Calculated properties

According to HSE06, Ga vacancy point defect near the junction of GaN(0001) and Al$_{0.25}$Ga$_{0.75}$N lattice-coherent with it in the plane (6.2 Å into the GaN from interface 1, the Ga face, (0001), of GaN against Al0.25Ga0.75N, at a site bonded to 4 N, Fermi level at the VBM of GaN, against α-Ga) (remark: one site in one model; a broken-symmetry spin state; a hybrid's energy for a metal is a doubtful reference; not checked against measurements) has a formation energy (charge +1) of 7.14 eV.

At the HISS level, Hf on Si's site near the interface of Hf0.5Zr0.5O2/SiO2 on Si(001) (0.8 Å into the amorphous SiO2 from interface 2, the first interface of SiO2 with Hf0.5Zr0.5O2, at a site bonded to 4 O, Fermi level at the VBM of Si, against hcp Hf and Si) (remark: one site in one model; not converged with the cell's size; a hybrid's energy for a metal is a doubtful reference; not checked against measurements) shows a formation energy (charge 0) of -2.31 eV.